1. C2H4N4O (space group P21/c): r²SCAN+rVV10 n(N 2p) per atom summed over filled states 3.3, occupied N 2p band center relative to the valence band maximum -4.71 eV